Calculated properties

| Formula | Symmetry | Case | expt. | Theory | Remark | Result |
|---|---|---|---|---|---|---|
| MgGdGa(10-10) | P-62m | 18.8 Å film | - | r²SCAN | - | magnetic moment per atom 2.5 μB/atom |
| ordered WTaSe0.5S0.5Te3 | Pm | - | - | PBE | doubtful: it relaxed to a cell whose proportions differ from the given one's by over 8% | near-Fermi-level density of states (DOS, window half-width ≈ 0.4 eV) 0.399 states/eV per atom |
| 4H-Ag(0001) | - | 11.7 Å film | - | r2SCAN+D3(BJ) | - | near-Fermi-level density of states (DOS, window half-width ≈ 0.2 eV) 0.271 states/eV per atom |
| CrB-type ZrNi(010) | - | 20.0 Å film | - | EAM (force field) | - | surface energy σ 2.0 J/m² |
| BaNi2As2(001) | C2/m | 4.0 Å film | - | PBE | - | near-Fermi-level density of states (DOS, window half-width ≈ 0.2 eV) 0.588 states/eV per atom |
| ordered Sn0.5Ge0.5O2 | Pmn21 | neutral point defect v_O (next to 2 Ge and 1 Sn), 24-atom cell, from the pure elements | - | PBEsol | - | defect formation enthalpy ΔH_f 4.3 eV |
| Ga3P2As(110) | Cmc21 | 7.6 Å film | - | PBEsol | - | surface energy σ 0.7 J/m² |
| layered hexagonal AlN(0001) | - | 8.4 Å film | AlN (P63mc): ionisation energy = 9.5 eV (air-exposed epitaxial film, unchanged after sputter and anneal, synchrotron ARUPS) | HSE06@PBE | - | ionisation energy 6.3 eV |